Calculated properties

Ga2TiIn (space group P4/mmm) was studied in DFT-LDA, where its formation energy equals -0.23 eV per atom.